triclinic Ag16Al8B8OS31 [#1] by an optimally tuned hybrid (PBE-based) → optimally tuned short-range exact-exchange fraction 30.0 %, quadratic spread of the Wannier function used to tune the functional 2.14 Å²
rhombohedral zinc orthogermanate by an optimally tuned hybrid (PBE-based) → optimally tuned short-range exact-exchange fraction 29.4 %, quadratic spread of the Wannier function used to tune the functional 0.86 Å²
rhombohedral Ge8SeTe7 [#160] by an optimally tuned hybrid (PBE-based) → optimally tuned short-range exact-exchange fraction 21.0 %, quadratic spread of the Wannier function used to tune the functional 4.22 Å²
CuAu-ordered CuAlSe2 [P-4m2] by an optimally tuned hybrid (PBE-based) → optimally tuned short-range exact-exchange fraction 26.3 %, quadratic spread of the Wannier function used to tune the functional 3.11 Å²
monoclinic Ga2O6Sr3 [#4] by an optimally tuned hybrid (PBE-based) → optimally tuned short-range exact-exchange fraction 28.2 %, quadratic spread of the Wannier function used to tune the functional 1.23 Å²
monoclinic AlInLi2Te4 [#5] by an optimally tuned hybrid (PBE-based) → optimally tuned short-range exact-exchange fraction 35.8 %, quadratic spread of the Wannier function used to tune the functional 2.84 Å²
monoclinic BaS4Sn3 [#8] by an optimally tuned hybrid (PBE-based) → optimally tuned short-range exact-exchange fraction 22.7 %, quadratic spread of the Wannier function used to tune the functional 2.83 Å²
monoclinic Ag3F6In [#14] by an optimally tuned hybrid (PBE-based) → optimally tuned short-range exact-exchange fraction 45.3 %, quadratic spread of the Wannier function used to tune the functional 2.36 Å²
KZnSb [P63/mmc] by an optimally tuned hybrid (PBE-based) → optimally tuned short-range exact-exchange fraction 31.2 %, quadratic spread of the Wannier function used to tune the functional 4.41 Å²
monoclinic BKS3Tl2 [#11] by an optimally tuned hybrid (PBE-based) → optimally tuned short-range exact-exchange fraction 26.7 %, quadratic spread of the Wannier function used to tune the functional 4.79 Å²
thortveitite-type zinc pyrovanadate by an optimally tuned hybrid (PBE-based) → optimally tuned short-range exact-exchange fraction 20.4 %, quadratic spread of the Wannier function used to tune the functional 1.00 Å²
orthorhombic AlO6Y3 [#36] by an optimally tuned hybrid (PBE-based) → optimally tuned short-range exact-exchange fraction 27.1 %, quadratic spread of the Wannier function used to tune the functional 1.24 Å²
Ca2Zr3O8 [C2/m] by an optimally tuned hybrid (PBE-based) → optimally tuned short-range exact-exchange fraction 26.2 %, quadratic spread of the Wannier function used to tune the functional 1.12 Å²
TiNbSbO6 [P-1] by an optimally tuned hybrid (PBE-based) → optimally tuned short-range exact-exchange fraction 21.1 %, quadratic spread of the Wannier function used to tune the functional 1.13 Å²
monoclinic BEL [#15] by an optimally tuned hybrid (PBE-based) → optimally tuned short-range exact-exchange fraction 26.3 %, quadratic spread of the Wannier function used to tune the functional 1.40 Å²
orthorhombic lithium indium disulfide by an optimally tuned hybrid (PBE-based) → optimally tuned short-range exact-exchange fraction 31.3 %, quadratic spread of the Wannier function used to tune the functional 2.12 Å²
tetragonal Cd2CuInS4 [#82] by an optimally tuned hybrid (PBE-based) → optimally tuned short-range exact-exchange fraction 26.6 %, quadratic spread of the Wannier function used to tune the functional 0.73 Å²
tetragonal CaSn4Te5 [#139] by an optimally tuned hybrid (PBE-based) → optimally tuned short-range exact-exchange fraction 40.3 %, quadratic spread of the Wannier function used to tune the functional 2.89 Å²
rhombohedral As2STe2 [#166] by an optimally tuned hybrid (PBE-based) → optimally tuned short-range exact-exchange fraction 17.2 %, quadratic spread of the Wannier function used to tune the functional 4.74 Å²
stannite copper cadmium tin sulphide by an optimally tuned hybrid (PBE-based) → optimally tuned short-range exact-exchange fraction 26.1 %, quadratic spread of the Wannier function used to tune the functional 0.79 Å²
tetragonal BeCd4Se5 [#82] by an optimally tuned hybrid (PBE-based) → optimally tuned short-range exact-exchange fraction 33.8 %, quadratic spread of the Wannier function used to tune the functional 2.97 Å²
Ba2ZnO3 [C2/c] by an optimally tuned hybrid (PBE-based) → optimally tuned short-range exact-exchange fraction 23.7 %, quadratic spread of the Wannier function used to tune the functional 1.58 Å²
tetragonal Ga2S2Se [#109] by an optimally tuned hybrid (PBE-based) → optimally tuned short-range exact-exchange fraction 35.4 %, quadratic spread of the Wannier function used to tune the functional 2.26 Å²
tetragonal AgInMg2Te4 [#121] by an optimally tuned hybrid (PBE-based) → optimally tuned short-range exact-exchange fraction 36.9 %, quadratic spread of the Wannier function used to tune the functional 3.05 Å²